{"compound": "Ti2CSi MAX phase", "method": "SCAN", "mean atomic volume [A^3/atom]": 13}
{"compound": "LuAgSSe", "space_group": "R-3m", "system": "(11-20) plane strained biaxially by +3%", "method": "PBEsol", "mean atomic volume [A^3/atom]": 22}
{"compound": "LaTa2Ru3", "space_group": "P4/mmm", "method": "HSE06", "mean atomic volume [A^3/atom]": 18}
{"compound": "La3YRh4", "space_group": "Cm", "method": "PBEsol", "mean atomic volume [A^3/atom]": 22}
{"compound": "Y4ScAlN6", "space_group": "C2/m", "method": "r²SCAN", "mean atomic volume [A^3/atom]": 13}
{"compound": "AuCuGa", "space_group": "P3m1", "method": "r²SCAN", "mean atomic volume [A^3/atom]": 15}
{"compound": "H (hydrogen)", "space_group": "P63/mmc", "method": "rVV10", "remark": "doubtful: two programs disagree under rVV10", "mean atomic volume [A^3/atom]": 11}
{"compound": "ScAlN2", "space_group": "C2/m", "system": "+2% uniaxial strain along [100]", "method": "TM", "mean atomic volume [A^3/atom]": 10}
{"compound": "W5NbAl2", "space_group": "P-4m2", "method": "HSE06", "mean atomic volume [A^3/atom]": 16}
{"compound": "Cs2LaBiSe4", "space_group": "P2/m", "method": "PBEsol+D3(BJ)", "mean atomic volume [A^3/atom]": 33}
{"compound": "Sr2Sc", "space_group": "I4/mmm", "method": "MACE-MPA-0 (machine-learned potential)", "mean atomic volume [A^3/atom]": 42}
{"compound": "Tl2TaSI5", "space_group": "I4mm", "method": "MACE-MPA-0 (machine-learned potential)", "remark": "doubtful: it relaxed to a cell whose proportions differ from the given one's by over 8%", "mean atomic volume [A^3/atom]": 47}